[r2SCAN molecular dynamics] hafnium dioxide, oxygen recoil atom, monoclinic baddeleyite structure, axes a < b < c, β = 99°, bonded to 4 Hf, 192-atom cell at 0 K, kicked along [0.17 -1 0.28], 30° from pointing at a bonded neighbour, on a line that passes 1.1 Å from the Hf atom 1.9 Å ahead, one trajectory after a recoil of 35.7 eV: kinetic energy of the primary knock-on atom at 315.08 fs = 0.14 eV, kinetic energy of the primary knock-on atom at 468.82 fs = 0.09 eV
[PBE0-D3(BJ)//ωB97X-D3(BJ)] dissociative electron capture by gaseous ZrCl(OH)2 to give Zr(OH)2⁻ and atomic chlorine (remark: not checked against measurements): thermochemical threshold E_th(0 K) = 4.96 eV
[harmonic transition-state theory on rev-vdW-DF2] MoOBr* → MoBr* + O* on the Si-terminated Mo3Si(110) surface (remark: this method missed its lab check on barriers): decadic logarithm of the forward rate coefficient in s⁻¹ at 200 °C = 3.9, decadic logarithm of the forward rate coefficient in s⁻¹ at 300 °C = 5.5, decadic logarithm of the forward rate coefficient in s⁻¹ at 400 °C = 6.6, log10 of the reverse reaction rate per site in s⁻¹ at unit coverages and 300 °C = 8.1
[a mean-field microkinetic model on r2SCAN+rVV10//rev-vdW-DF2 (worse than guessing on published processes)] thermal ALD of RuSi on Ru/Si-terminated CsCl-type RuSi(110) from Ru(Me-amd)2(CO)2, then SiHCl3, then H2, doses: 10 Pa for 2 s then 100 Pa for 10 s then 100 Pa for 10 s, with 5 s purges, Me-amd: N,N'-dimethylacetamidinate (remark: this model missed its lab check; growth from the precursor alone may be false; the model has no sink for the precursor's carbon, so any that stays limits growth; some by-products' volatility is assumed; saturation is unsure, as dense layers rebuild the surface; no growth of RuSi, with solid Si3N4 favoured; that may be false, as this functional puts deposition too far uphill; not yet steady): net areal density of Ru atoms added per cycle at 100 °C = 0.013 atoms/nm², net areal density of Si atoms added per cycle at 100 °C = 0.0060 atoms/nm²
[scalar-relativistic Hartree-Fock] two-atom system of uncharged Sn and Hf in free space, lowest-energy electronic solution found, vs. two non-interacting atoms (remark: not checked against measurements; lacks spin-orbit coupling, which matters here): two-body interaction energy at 1.8 Å separation = 12.20 eV, two-body interaction energy at 2 Å separation = 5.507 eV, two-body interaction energy at 2.2 Å separation = 2.011 eV, two-body interaction energy at 2.4 Å separation = -0.028 eV
[ωB97M-V/SMD//B3LYP-D4] breaking of the Ge-O bond in a cluster model of GeO2, GeCl3-OGeH3, on reaction with OH⁻ in the aqueous phase, plus 3 explicit H2O, etchant conc. 1 M, proceeding associatively (remark: this method missed its lab check): Gibbs energy ΔG at 25 °C of the third intermediate (an adduct) referenced to infinitely separated reactants = -53.3 kJ/mol, Gibbs free energy of the fourth transition state (Ge-O bond cleavage) relative to the separated reactants at 25 °C = -39.4 kJ/mol, free energy of the product complex with respect to the isolated reactants at 25 °C = -59.2 kJ/mol
[DFT-LDA] perovskite SrTiO3:Ba (1 Ba_Sr per 4 f.u.), (001) film at -1% biaxial strain, space group Cmm2, pseudocubic axes a ≤ b, single domain at 0 K and fixed strain (remark: the same calculation in r2SCAN+rVV10 missed its lab check; for one orientation of the dopants; the cell is polar, so this may be a frozen ferroelectric's response; omits the quantum motion that keeps real SrTiO3 non-polar): avg. static dielectric constant κ = 182, out-of-plane static κ = 108, static dielectric constant along a = 192, static relative permittivity along the b axis = 248, static permittivity ε_c = 108
[PBEsol + Landauer transport] B (interstitial) at the C54-TiSi2 (131) twin GB, solute coverage 1.37 nm⁻², axes a < b < c (remark: the same calculation in r2SCAN missed its lab check on pure metals' clean boundaries; may not be converged): Δγ_GB (specific resistance change from the clean GB) = 0.050 fΩ m², RA = 1.97 fΩ m², ⟨R⟩, average electron reflection probability = 55.1 %, Landauer conductance per unit area = 0.2800 ×10¹⁵ S/m²
[r2SCAN+rVV10] 180° domain wall on the (10-10) plane in wurtzite AlN, m-plane IDB*, +4% basal-plane biaxial strain (remark: not checked against measurements): domain wall energy = 208.1 mJ/m², domain-wall migration barrier per unit area = 342.2 mJ/m², field for barrierless sideways motion of the domain wall as a whole at T = 0 K = 20 MV/cm, domain-to-domain polarization change, ΔP = 232.2 μC/cm2
[B2GP-PLYP-D3(BJ)//ωB97X-D3(BJ)] electron-induced ionization and fragmentation of an isolated As(CF3)3 molecule into a rearranged As(CF3)2⁺ ion and a neutral CF3 fragment (2 outgoing electrons) (remark: not checked against measurements): thermochemical threshold E_th(0 K) = 11.48 eV
[r2SCAN meta-GGA] extra Li atom in porous organosilicate glass (SiCOH) with two methyl groups to three Si, charge +1, Fermi level at the gap centre, ⟨lowest-energy site⟩ averaged over the simulation cells (remark: not checked against measurements; the glass is a bond-switching model): formation energy with μ_Li = E(bulk Li) = -1.30 eV, insertion energy relative to an isolated Li atom = -2.87 eV
[PBE0-D3(BJ)//ωB97X-D3(BJ)] dissociative electron capture by gaseous AlCl2(SH) to give AlCl(SH)⁻ and atomic chlorine (remark: not checked against measurements): thermochemical threshold E_th(0 K) = 2.81 eV
[RPBE//rev-vdW-DF2] the reaction Al(CH3CH(CH2)CH3)3I* + Cu* → Al(CH3CH(CH2)CH3)2I* + Cu(CH3CH(CH2)CH3)* on Al-terminated θ-CuAl2(001) (remark: this method puts whole depositions too far uphill; the surface itself rearranges): reaction energy at infinite separation of the adsorbed species = -0.49 eV
[r2SCAN+rVV10] model SiOCH: methylated a-SiO2, 2.8 Si-CH3 nm⁻², 1.4 OH nm⁻², reaction O-H* + SiH3(nBu) → O-SiH2(nBu)* + H2 (SiH3(nBu) = butylsilane), 1.45 nm² surface unit cell (remark: not checked against measurements; one patch of a glass that a learned potential made; the slab may have a lower form): adsorbed-product state energy with respect to the isolated reactants = -1.37 eV, energy of the separated products relative to the separated reactants = -1.33 eV, desorption energy of the gaseous by-product = 0.05 eV
[r2SCAN on r2SCAN+rVV10 geometries] hydroxylated monoclinic ZrO2 (-111) facet with 4.5 μ-OH groups per nm², F atom (bonded to Zr of the surface; F-surface Zr 2.20 Å) of reacted NF3 (split into NO (with O from the slab, with no bond to the surface) and 3 × F (on Zr)), adsorbate coverage of 0.75 per nm² (remark: other products may be lower; less sure, as electrons probably drifted into a level that the hole pulls down): Q_Bader of F (final state, incl. core-hole charge) = 0.00 e, core-hole-induced increase in the adsorbate's Bader electron count (overestimates CT) = 0.39
[PBEsol ΔSCF on r2SCAN+rVV10 geometries] Mo(110)-(2×1)-O (θ = 1/2, 3-fold hollow sites), surface O atom (bonded to H and 2 Mo; donating an H bond to O; 0.5 Å above the adsorbate-free surface's top heavy atom) beside reacted HCOOH (split into CHO2 (on Mo) and H (on O)), adsorbate coverage of 0.89 per nm² (remark: other products may be lower): Fermi-referenced O 1s XPS binding energy calibrated to a single measured peak = 531.30 eV